Computed values

## He + Cr system (two neutral atoms in free space), lowest electronic state found, relative to the separated-atom limit
scalar-relativistic MP2 results
remark: not checked against measurements; less sure, as one determinant describes the pair poorly
energy relative to the separated atoms at R = 0.05 Å: 9666.6 eV